Compound	Space group	Case	Functional	Remark	Result
Mn5Si3	No. 193	-	rev-vdW-DF2	doubtful: the average over energy may be far from the value at the Fermi level itself, and can even change the other way	density of states within about 0.4 eV of the Fermi energy 1.149 states/eV per atom
Sr2Cu2O5	Pbam	-	optB88-vdW+U	-	density of states within about 0.4 eV of the Fermi energy 0.479 states/eV per atom
Y5Nb2O12	C2/m	+2% biaxial strain in the (001) plane	r²SCAN-L	-	density of states within about 0.4 eV of the Fermi energy 0.094 states/eV per atom
BiO2	No. 141	-	optB88-vdW	-	density of states within about 0.4 eV of the Fermi energy 0.326 states/eV per atom; energy difference ΔE vs. the rutile-type polymorph 59.13 meV per atom
TiMoSn2S8	P2/m	-	LDA	-	density of states within about 0.4 eV of the Fermi energy 0.414 states/eV per atom
GeSSe	No. 6	-	rev-vdW-DF2	-	density of states within about 0.4 eV of the Fermi energy 0.248 states/eV per atom
Pt4ZrSTe9	No. 8	on the lattice of Hf4ZrSTe9	r2SCAN	-	density of states within about 0.4 eV of the Fermi energy 0.245 states/eV per atom
RuPd3Ir2Si3	No. 46	-	HSE12s+SOC	-	density of states within about 0.4 eV of the Fermi energy 0.474 states/eV per atom
Sn9Si7	No. 156	at 6 GPa	HSE06	-	density of states within about 0.4 eV of the Fermi energy 0.105 states/eV per atom
ZrTi3B2	No. 2	-	HISS	-	density of states within about 0.4 eV of the Fermi energy 0.401 states/eV per atom
RhIn2	Pnma	-	HSE06	-	density of states within about 0.4 eV of the Fermi energy 0.300 states/eV per atom; energy per atom referenced to the Fm-3m structure -43.63 meV per atom
FeZn13	No. 12	+1.2% biaxial strain in the (001) plane	HSE06	-	density of states within about 0.4 eV of the Fermi energy 0.211 states/eV per atom
Ti2Ru4Ni2Al3Si	I4mm	-	vdW-DF3-opt1	-	density of states within about 0.4 eV of the Fermi energy 0.383 states/eV per atom
Mn2Pd4SiGe	No. 38	spins alternating (110) planes	r2SCAN	-	density of states within about 0.4 eV of the Fermi energy 0.364 states/eV per atom; maximum site-projected spin moment 4.082 μB
Sr3Li2Fe2O5Se2	No. 139	-	r²SCAN+SOC	-	density of states within about 0.4 eV of the Fermi energy 0.153 states/eV per atom; maximum site-projected spin moment 3.906 μB; maximum absolute site-resolved orbital moment m_orb 0.032 μB
CoAl2SO8	Cmmm	-	LDA	-	density of states within about 0.4 eV of the Fermi energy 0.280 states/eV per atom; near-E_F spin polarization -47.36 %; maximum site-projected spin moment 0.638 μB
GeAs2Te4	No. 166	R-3m order with 20% unlike pairs	rev-vdW-DF2	-	density of states within about 0.4 eV of the Fermi energy 0.198 states/eV per atom; energy per atom referenced to the R-3m-ordered phase with 40% unlike pairs -2.024 meV per atom
Ir8Ni3	No. 12	-	SOGGA11	-	density of states within about 0.4 eV of the Fermi energy 1.264 states/eV per atom
Nb2Pt2Se5Te3	No. 156	on the lattice of Ti2Pt2Se5Te3	OFR2	doubtful: the average over energy may be far from the value at the Fermi level itself, and can even change the other way	density of states within about 0.4 eV of the Fermi energy 0.532 states/eV per atom
Nb3VAu2	P-1	-	LDA	-	density of states within about 0.4 eV of the Fermi energy 0.744 states/eV per atom
Pt2NiZn	No. 139	spins ferromagnetic	OFR2	doubtful: the average over energy may be far from the value at the Fermi level itself, and can even change the other way	density of states within about 0.4 eV of the Fermi energy 0.783 states/eV per atom
NiAg2Cu2Ir2	No. 1	P1 order with 68% unlike pairs	HSE12s	-	density of states within about 0.4 eV of the Fermi energy 0.475 states/eV per atom
Ba3Mn2FeO9	No. 156	-	r2SCAN	-	density of states within about 0.4 eV of the Fermi energy 0.457 states/eV per atom; near-E_F spin polarization 30.55 %; maximum site-projected spin moment 3.565 μB
NbMnSe5	No. 11	-	HSE06	not the ground state	density of states within about 0.4 eV of the Fermi energy 0.204 states/eV per atom; near-E_F spin polarization 62.42 %; maximum site-projected spin moment 4.012 μB
MgZr2Pt4Zn	No. 166	R-3m order with 50% unlike pairs	r2SCAN	-	density of states within about 0.4 eV of the Fermi energy 0.444 states/eV per atom; energy per atom referenced to the R-3m-ordered phase with 100% unlike pairs 39.49 meV per atom
Mn5CoSi6	No. 71	-	HSE12s	not the ground state	density of states within about 0.4 eV of the Fermi energy 0.337 states/eV per atom; near-E_F spin polarization -10.72 %; maximum site-projected spin moment 4.138 μB
Mn3Pt2PdNi6	No. 25	-	PBEsol	-	density of states within about 0.4 eV of the Fermi energy 1.088 states/eV per atom; near-E_F spin polarization 15.03 %; maximum site-projected spin moment 3.475 μB
WTiSn2Se8	C2/m	-	TPSS	-	density of states within about 0.4 eV of the Fermi energy 0.497 states/eV per atom
TaS2	No. 205	-	r2SCAN	-	density of states within about 0.4 eV of the Fermi energy 0.819 states/eV per atom
Nb2WHfO8	Cmmm	on the lattice of Nb2WTiO8	PBEsol	-	density of states within about 0.4 eV of the Fermi energy 0.417 states/eV per atom
Ta2VCo3	No. 194	-	r2SCAN	-	density of states within about 0.4 eV of the Fermi energy 1.085 states/eV per atom
Cs2LiOsC6N6	No. 225	-	MS1	-	density of states within about 0.4 eV of the Fermi energy 0.319 states/eV per atom; near-E_F spin polarization -50.84 %; maximum site-projected spin moment 0.625 μB